Calculated properties

Zr3WN6 in Cmc21 | DFT (r2SCAN) | average second-order on-site IFC of Zr atoms 265 N/m | average second-order on-site IFC of W atoms 807 N/m | average second-order on-site IFC of N atoms 261 N/m